When the (11-20) surface of In2PSb in P3m1 (6.7 Å film) is calculated with r2SCAN meta-GGA, the average nearest-neighbor distance is 2.608 Å, the slab thickness between the outermost nuclei is 5.196 Å and the shortest interatomic contact is 2.506 Å.